Calculated properties

## amorphous ternary oxide containing indium and gallium in a mole ratio of 1 to 1, O atom (bonded to 2 In and 2 Ga; 2.80 Å from the defect) at interstitial H (charge -1; as H on metal; nearest metals Ga at 1.6 Å, Ga at 2.0 Å, Ga at 2.8 Å, In at 3.2 Å and In at 3.2 Å)
HSE06 on r2SCAN geometries results
remark: such values missed their lab check; a learned potential made the glass; usually not the lowest form at this charge
¹⁷O QCC (C_Q): 3.30 MHz

## the gas-phase ion-pair formation e⁻ + 2-C5F8 → CF3CF2CCCF2⁺ + F⁻ + e⁻, parent molecule: octafluoro-2-pentyne
ωB97M-V//ωB97X-D3(BJ) results
remark: not checked against measurements
thermodynamic threshold energy at 0 K: 10.10 eV

## (112) twin boundary in TiSi2 with the C54 structure, a-axis shortest, c-axis longest
LAK + Landauer transport results
remark: the same calculation in r2SCAN missed its lab check on pure metals' clean boundaries
Sharvin-corrected specific resistance: 1.54 fΩ m²
⟨R⟩, average electron reflection probability: 49.0 %
Landauer conductance per unit area: 0.3188 ×10¹⁵ S/m²

## gas-phase dissociation SnCl3(OtBu)⁺ → SnCl3⁺ + OtBu
ωB97M-V//ωB97X-D3(BJ) results
remark: not checked against measurements; the ion is at best metastable
D(0 K): 2.37 eV

## amorphous In-Ga-Zn oxide (In:Ga:Zn = 1:3:6), Zn atom (bonded to 4 O; 3.29 Å from the defect) at interstitial H (charge -1; as H on metal; nearest metals Ga at 1.6 Å, Zn at 1.9 Å, Zn at 2.6 Å, Ga at 2.7 Å and Ga at 3.1 Å)
LAK on r2SCAN geometries results
remark: such values missed their lab check; a learned potential made the glass; usually not the lowest form at this charge
⁶⁷Zn NQCC (C_Q): 15.0 MHz

## ordinary Ge–Ge bond in the vicinity of the interface of nitrided GeO2 with (001) germanium, 1.1 Å into the Ge from interface 2, total charge 0, reaction: among the atoms of Ge-Ge + HF, a step that breaks Ge-Ge and F-H and forms Ge-H, Ge-H and Ge-F
HISS results
remark: one path at one site in one model; not checked against measurements
reaction energy: 0.79 eV

## bare ruthenium(0001), reaction C6H9* + H2O → hexyne + OH* at a full inhibitor layer of 3-hexyne (bound by hexyne → C6H9* + ½ H2; 3.2 per nm²), cell footprint 1.57 nm², gas pressure set to 10 Pa
transition-state theory on r2SCAN+rVV10 results
remark: this method missed its lab check on layers' densities and losses; a higher saddle may lie on the way
Arrhenius activation energy at 250 °C, relative to the adsorbed state: 0.73 eV
log₁₀ of the Arrhenius prefactor for the surface reaction starting from the adsorbed state, in s⁻¹, at 250 °C: 12.7
common logarithm of the forward reaction rate coefficient (per second, from the adsorbed state) at 250 °C: 5.7
common logarithm of the rate coefficient for the reverse process (per second) at 250 °C: 4.0
log10 of the probability of reaction per gas-surface collision at 250 °C: -18.5

## diamond cubic silicon, complex formed by a Fe interstitial and substitutional Al, charge 0, spin 3/2, about Cs symmetry, nucleus: Si with 3 Si at 2.35 to 2.36 Å, 1 Al at 2.49 Å and 1 Fe at 2.68 Å, 2.68 Å from the atom with the most spin
DD-PBE0 on HSE06 geometries results
remark: the isotropic part lacks core polarization
²⁹Si isotropic hf coupling (Axx + Ayy + Azz)/3: -11.6 MHz
²⁹Si anisotropic hyperfine parameter b (with A∥ = a + 2b): -2.45 MHz

## gas-phase reaction SiCl3(OtBu) → SiCl3(OH) + Me2C=CH2
CCSD(T)//PBE0-D3(BJ) results
remark: not checked against measurements
Δ‡H at 298 K (one step): 202.9 kJ mol⁻¹

## Th at the coincidence heterointerface of Ir(111) on Si-terminated 3C-SiC(111), interfacial solute density of one atom per 0.77 nm², 4:3 surface cells in coincidence at 30°, SiC side strained by 1.9% and 1.9%
r2SCAN results
remark: not checked against measurements; an idealized interface, with no sites tried inside the SiC; the conductor would break within itself first; includes a transfer of charge that parted faces wouldn't have
E_seg^FS, solute from a bulk substitutional site in Ir to the SiC fracture surface (negative = binding): -1.31 eV

## amorphous organosilicate dielectric (SiCOH) with a CH2 bridge fraction of 0.25 (model composition Si32C16O48H32), reaction Si-O + H2 → Si-H + H-O of one molecule with one Si-O bond, single typical site: bond length 1.63 Å, Si under attack with 4 O neighbors, departing O with 2 Si neighbors and a bond angle of 128°
PBE0-D3(BJ) on r2SCAN+rVV10 geometries results
remark: the same calculation in r2SCAN+rVV10 missed its lab check on reaction energies; the glass is a bond-switching model
ΔEr with respect to the isolated gas molecule and the empty glass host (exothermic if < 0): 1.79 eV

## 2H-WSe2 (P63/mmc), Ba on W's site
r2SCAN+rVV10 results
remark: the spin is unsure
no. of unpaired e⁻ (charge +1): 1
no. of unpaired e⁻ (charge -1): 1
local magnetic moment on the Ba atom in charge state +1, within its PAW sphere: 0.02 μ_B
local magnetic moment on the Ba atom in charge state -1, within its PAW sphere: 0.02 μ_B

## dissociative attachment process e + TeO2Br2 → O⁻ + TeOBr2 in the gas phase
CCSD(T)//ωB97X-D3(BJ) results
remark: not checked against measurements
thermodynamic threshold energy at 0 K: 0.79 eV

## β-silicon nitride (P63/m, #176), substitutional Pd impurity at the Si site, overall spin moment 1 μB when the defect charge is +1, 2 μB when it is 0
HSE06 results
remark: the spin is unsure; such values missed their lab check
emission bandwidth at 0 K for electron capture by a center of charge +1: 0.46 eV

## amorphous SiO2 surface with an OH density of 4.1 nm⁻², reaction [C4H10O2Si]H* + Hf(NMe2)4 → [C4H10O2Si]Hf(NMe2)3* + HNMe2 (Hf(NMe2)4 = tetrakis(dimethylamido)hafnium) at a full inhibitor layer of butyltrihydroxysilane (bound by Si(nBu)(OH)3 + H* → SiC4H11O2* + H2O; 2.8 per nm²), cell footprint 1.45 nm², gas pressure set to 10 Pa
transition-state theory on ωB97M-V//r2SCAN+rVV10 results
remark: not checked against measurements; an upper limit; one patch of a glass that a learned potential made; the slab has a lower form; with estimated vibrations
log10(r_net / s⁻¹) per site at 150 °C, competing reactions neglected: 4.1
log10(r_net / s⁻¹) per site at 250 °C, competing reactions neglected: 4.1
log10(r_net / s⁻¹) per site at 350 °C, competing reactions neglected: 4.0

## freestanding (110)-oriented tetragonal HfO2 (P42/nmc) thin film with a thickness of 6 cation layers, 2 adsorbed HCl per face per 26 Å² surface unit cell, indices based on a 3.6 × 3.6 × 5.2 Å unit cell
one-shot HSE06 on r2SCAN+rVV10 orbitals and geometries results
remark: not checked against measurements; it may have no barrier to the lower form; the bare film was held to its symmetry; only metastable
average adsorption energy E_ads per HCl molecule, referenced to the clean slab (negative if favourable): -1.415 eV